Calculated properties

PBEsol run on barium zinc aluminum germanide BaZn2AlGe (Fmm2) finished: volume = 21.3 Å³/atom
r2SCAN run on Ge5 S1 Se2 Te2 (R3m) finished: formation energy = -0.10 eV/atom
r2SCAN run on Al1 Ga3 N2 P2 (Cm), +1.5% [010] uniaxial strain finished: volume = 15.3 Å³/atom
r2SCAN+D3(BJ) run on lanthanum indate (LaInO3) (P6_3/mmc) finished: lowest optical phonon at the zone centre (negative if imaginary) = 71.01 cm⁻¹, mean electronic relative permittivity = 4.175, long-wavelength refractive index (mean over directions) = 2.043, birefringence (extraordinary less ordinary index) = -0.026
SevenNet-0 (machine-learned potential) run on V-Pd-Al compound VPd2Al (Fm-3m), in the unit cell of VNi2Al (remark: without LO-TO splitting) finished: highest zone-center phonon = 351 cm-1
TM run on Ba-Pt-Cu compound BaPtCu4 (P-6m2) finished: computed band gap = 0.00 eV
MACE-MPA-0 (machine-learned potential) run on Pt-Au compound Pt3Au2 (R-3m) finished: volume = 16.5 Å³/atom
PET-OMAD-S (machine-learned potential) run on sodium magnesium mercury antimonide NaMgHgSb (F-43m) finished: lowest optical phonon at the zone centre (negative if imaginary) = 64.65 cm⁻¹
rVV10 run on Mo2 Re1 S1 Se5 (Cm) finished: formation energy = -0.47 eV/atom
PBEsol run on Sr2IrRuFe2Ge4 (C222) finished: density of states within about 0.4 eV of the Fermi level = 0.728 states/eV per atom, spin polarisation near the Fermi level = -45.68 %, shear modulus (Hill average) = 52.72 GPa, Young's modulus (Hill average) = 133.1 GPa, highest zone-centre vibration of the computed cell = 288.3 cm⁻¹, largest spin moment on one atom = 1.312 μB
r2SCAN+rVV10 run on PdCu2Al3 (P4/mmm) finished: formation energy = -0.44 eV/atom
PET-OMat-S+D3(BJ) (machine-learned potential) run on Sr3Mg2Cu2As4 (P-3m1) finished: elastic constant C44 = 42.12 GPa, Poisson's ratio (Hill average) = 0.204, longitudinal speed of sound in a polycrystal = 4.810 km/s, transverse speed of sound in a polycrystal = 2.932 km/s, elastic Debye temperature = 340.0 K